Compound & System & Method & Remark & Result \\
\hline
monoclinic (P21/c) Hf0.5Zr0.5O2 with Y on 6.25% of the cation sites and compensating vacancies on 1.56% of the O sites & clamped to the polar phase's (001) plane at +1% biaxial strain, in its own lowest orientation, one quasi-random Hf15Zr15Y2O63 cell & HSE06 on r2SCAN+rVV10 geometries & not checked against measurements & calculated band-gap energy (counting any defect levels) 5.30 eV \\
layered hexagonal phase of GaN with an indium cation fraction of 33.3%, constrained to stay flat & wz (0001) in-plane lattice, ε_∥ = +2%, 1 SQS, Ga32In16N48 & DFT (PBEsol) & the same calculation in HSE06 missed its lab check & calculated band-gap energy (counting any defect levels) 0.96 eV \\
a (101) superlattice of rutile TiO2 and SiO2 & 2 and 1 cation planes in turn, stress-free, space group P21/c & DD-PBE0 on r2SCAN+rVV10 geometries & not checked against measurements & calculated band-gap energy 3.52 eV \\
P21/c monoclinic phase of ZrO2 with Bi dopants at 18.8% of cation sites and charge-neutralizing O vacancies at 4.69% of sites & zero pressure, one Zr26Bi6O61 SQS & DFT (PBEsol) & not checked against measurements & calculated band-gap energy (counting any defect levels) 2.14 eV \\
Gd-doped wurtzite AlN with Gd on 16.7% of cation sites & (0001) film under +2% biaxial strain, one quasirandom Al40Gd8N48 supercell, lowest of the unconstrained polarization-reversal paths found, 48 f.u. reversed & HSE06 on r2SCAN+rVV10 geometries & 4f levels left out & calculated band-gap energy (at the transition state) 3.97 eV \\
Nd-doped wurtzite GaN with Nd on 4.17% of cation sites & zero stress, single Ga46Nd2N48 SQS, lowest-energy unconstrained switching path found, 48 f.u. reversed & HSE06 on r2SCAN+rVV10 geometries & 4f levels left out & calculated band-gap energy (at the transition state) 2.98 eV \\
P42/nmc-phase Hf0.5Zr0.5O2 whose cation sites are 9.38% Ca and whose O sites are 4.69% vacant, the vacancies compensating the dopant & zero pressure, one Zr15Hf14Ca3O61 SQS & r2SCAN meta-GGA & not checked against measurements; the tetragonal cell is distorted, and is tetragonal only on average; nearer to cubic than to tetragonal & calculated band-gap energy (counting any defect levels) 4.31 eV \\
vacancy-compensated, anion-doped Pca2₁ HfO2 with N on 3.12% of anion sites and 1.56% of O sites empty & Hf32O61N2 cell at its equilibrium lattice parameters & HSE06 hybrid DFT & not checked against measurements & calculated band-gap energy (counting any defect levels) 4.84 eV \\
tetragonal (P42/nmc) Hf0.5Zr0.5O2 with Sr on 3.12% of the cation sites and compensating vacancies on 1.56% of the O sites & clamped to the polar phase's (001) plane at +1% biaxial strain, in its own lowest orientation, one quasi-random Zr16Hf15SrO63 cell & HSE06 on r2SCAN+rVV10 geometries & not checked against measurements; the tetragonal cell is distorted, and is tetragonal only on average & calculated band-gap energy (counting any defect levels) 5.49 eV \\
CaTiO3 (perovskite, 8 f.u.) with 1 Y-for-Ti and 1 Nb-for-Ti substitutions & most stable arrangement identified, P1 cell fully relaxed at 0 GPa & DFT (PBEsol) & not checked against measurements & calculated band-gap energy 2.38 eV \\
t-phase ZrO2 (space group P42/nmc) with 12.5 cation% Ce & 0% biaxial strain relative to the polar phase's (001) plane, lowest-energy orientation for this phase, one Zr28Ce4O64 SQS cell & HSE06 on r2SCAN+rVV10 geometries & not checked against measurements & calculated band-gap energy (counting any defect levels) 4.11 eV \\
P21/c monoclinic phase of Hf0.5Zr0.5O2 with Sc dopants at 6.25% of cation sites and charge-neutralizing O vacancies at 1.56% of sites & +3% biaxial strain relative to the polar phase's (111) plane, lowest-energy orientation for this phase, one Hf15Zr15Sc2O63 SQS cell & HSE06 on r2SCAN+rVV10 geometries & not checked against measurements & calculated band-gap energy (counting any defect levels) 5.19 eV \\